Within PET-OMat-S (machine-learned potential), PbGe3 in P-6m2, no. 187 is found to have a shear modulus (VRH average) of 21.23 GPa, an aggregate Young's modulus Y (VRH) of 54.99 GPa, a single-crystal elastic constant C11 of 75.22 GPa, a single-crystal elastic constant C12 of 29.41 GPa, a single-crystal elastic constant C13 of 28.05 GPa and a single-crystal elastic constant C33 of 80.85 GPa.

rutile TiO2 was studied in GGA-PBEsol, where its shear modulus (VRH average) equals 110.1 GPa, its aggregate Young's modulus Y (VRH) equals 284.4 GPa, its single-crystal elastic constant C11 equals 275.0 GPa, its single-crystal elastic constant C12 equals 197.6 GPa and its single-crystal elastic constant C13 equals 160.8 GPa. In experiments on it, the shear modulus is 112.4 GPa (rutile, ultrasonic), the Young's modulus is 283 GPa (rutile, ceramic), the C11 is 273 GPa (rutile, single crystal, 293 K), the C12 is 176.6 GPa (rutile) and the C13 is 149 GPa (rutile, single crystal, 293 K).

Within r²SCAN, cubic MoO3 (on the lattice of ReO3) is found to have a shear modulus (VRH average) of 126.2 GPa, an aggregate Young's modulus Y (VRH) of 324.8 GPa, a single-crystal elastic constant C12 of 60.24 GPa, a single-crystal elastic constant C44 of 66.52 GPa and a speed of sound (shear waves, polycrystal) of 5.309 km/s.

CoPd2Au2Cu in Pm, no. 6 was studied in PET-OMat-S (machine-learned potential), where its shear modulus (VRH average) equals 42.26 GPa, its aggregate Young's modulus Y (VRH) equals 115.6 GPa, its Poisson's ratio (Voigt–Reuss–Hill average) equals 0.368, its polycrystalline longitudinal elastic wave velocity vl equals 3.896 km/s, its speed of sound (shear waves, polycrystal) equals 1.780 km/s and its Debye temperature from elastic constants equals 241.5 K.

MgZnSe2 in R-3m, no. 166 was studied in vdW-DF-cx, where its shear modulus (VRH average) equals 36.49 GPa, its aggregate Young's modulus Y (VRH) equals 93.55 GPa, its single-crystal elastic constant C11 equals 126.1 GPa, its single-crystal elastic constant C12 equals 48.96 GPa and its single-crystal elastic constant C13 equals 40.38 GPa.

InGaN2 in P3m1, no. 156 was studied in GGA-PBE, where its shear modulus (VRH average) equals 69.31 GPa, its aggregate Young's modulus Y (VRH) equals 178.2 GPa, its single-crystal elastic constant C11 equals 231.1 GPa, its single-crystal elastic constant C12 equals 92.94 GPa and its single-crystal elastic constant C13 equals 79.28 GPa.

cubic PbZrO3 in Pm-3m, no. 221 was studied in vdW-DF, where its shear modulus (VRH average) equals 76.05 GPa, its aggregate Young's modulus Y (VRH) equals 194.5 GPa, its single-crystal elastic constant C11 equals 275.0 GPa, its single-crystal elastic constant C12 equals 82.21 GPa and its single-crystal elastic constant C44 equals 64.87 GPa. When it is measured, the C11 is 180.3 GPa (cubic perovskite, single crystal, paraelectric phase, softened close to the antiferroelectric transition temperature, Brillouin light scattering) and the C44 is 62.6 GPa (cubic perovskite, single crystal, paraelectric phase, close to the antiferroelectric transition temperature, Brillouin light scattering).

Within MACE-MPA-0 (machine-learned potential), TiSi3C4 in P-4m2, no. 115 is found to have a shear modulus (VRH average) of 90.44 GPa, an aggregate Young's modulus Y (VRH) of 232.6 GPa, a single-crystal elastic constant C11 of 352.3 GPa, a single-crystal elastic constant C12 of 33.77 GPa, a single-crystal elastic constant C13 of 143.1 GPa and a single-crystal elastic constant C33 of 291.3 GPa.

Within LDA, BePbAs2 in R3m, no. 160 (remark: doubtful) is found to have a shear modulus (VRH average) of 31.42 GPa, an aggregate Young's modulus Y (VRH) of 80.77 GPa, a single-crystal elastic constant C11 of 104.9 GPa, a single-crystal elastic constant C12 of 38.08 GPa, a single-crystal elastic constant C13 of 36.56 GPa and a single-crystal elastic constant C33 of 135.9 GPa.

Mg5CuO6 in C2/m was studied in SevenNet-0 (machine-learned potential), where its shear modulus (VRH average) equals 87.57 GPa, its aggregate Young's modulus Y (VRH) equals 220.8 GPa, its Poisson's ratio (Voigt–Reuss–Hill average) equals 0.261, its polycrystalline longitudinal elastic wave velocity vl equals 8.213 km/s, its speed of sound (shear waves, polycrystal) equals 4.673 km/s and its Debye temperature from elastic constants equals 725.2 K.

Within GGA-PBEsol, B20 RhSi in P213 is found to have a shear modulus (VRH average) of 95.41 GPa, an aggregate Young's modulus Y (VRH) of 253.6 GPa, a single-crystal elastic constant C11 of 361.4 GPa, a single-crystal elastic constant C12 of 189.9 GPa, a single-crystal elastic constant C44 of 102.5 GPa and a Poisson's ratio (Voigt–Reuss–Hill average) of 0.329.

Within LDA, wurtzite AlN in P6_3mc, no. 186 is found to have a shear modulus (VRH average) of 128.0 GPa, an aggregate Young's modulus Y (VRH) of 317.4 GPa, a single-crystal elastic constant C11 of 393.9 GPa, a single-crystal elastic constant C12 of 133.2 GPa and a single-crystal elastic constant C13 of 102.9 GPa. As measured, it has a shear modulus of 126 GPa (ceramic, hot-pressed), a Young's modulus of 320 GPa (ceramic), a C11 of 410 GPa, a C12 of 140 GPa and a C13 of 100 GPa (wurtzite, 300 K).

Within GFN1-xTB (tight binding), SiGe in Imm2, no. 44 is found to have a shear modulus (VRH average) of 29.63 GPa, an aggregate Young's modulus Y (VRH) of 78.09 GPa, a Poisson's ratio (Voigt–Reuss–Hill average) of 0.318, a Vickers hardness (empirical model) of 4.474 GPa, a polycrystalline longitudinal elastic wave velocity vl of 5.677 km/s and a speed of sound (shear waves, polycrystal) of 2.934 km/s.

Within LDA, cadmoselite (CdSe) is found to have a shear modulus (VRH average) of 15.56 GPa, an aggregate Young's modulus Y (VRH) of 42.85 GPa, a single-crystal elastic constant C11 of 79.58 GPa, a single-crystal elastic constant C12 of 49.95 GPa and a single-crystal elastic constant C13 of 42.69 GPa. As measured, CdSe (P63mc) has a shear modulus of 15.3 GPa, a Young's modulus of 50 GPa, a C11 of 74.1 GPa (hexagonal, single crystal, constant electric field), a C12 of 45.2 GPa (hexagonal, point group 6mm, single crystal) and a C13 of 39.3 GPa (single crystal, 298 K).

Within GFN1-xTB (tight binding), CuAu-ordered Ga2PAs is found to have a shear modulus (VRH average) of 33.56 GPa, an aggregate Young's modulus Y (VRH) of 85.45 GPa, a single-crystal elastic constant C11 of 114.1 GPa, a single-crystal elastic constant C12 of 29.10 GPa, a single-crystal elastic constant C13 of 46.11 GPa and a single-crystal elastic constant C33 of 94.49 GPa.

Ca3TiCAs2 in P-6m2 was studied in SevenNet-l3i5 (machine-learned potential) (remark: doubtful: it relaxed to a cell whose proportions differ from the given one's by over 8%), where its shear modulus (VRH average) equals 13.77 GPa, its aggregate Young's modulus Y (VRH) equals 38.57 GPa, its single-crystal elastic constant C11 equals 76.04 GPa, its single-crystal elastic constant C12 equals 67.88 GPa, its single-crystal elastic constant C13 equals 45.20 GPa and its single-crystal elastic constant C33 equals 115.2 GPa.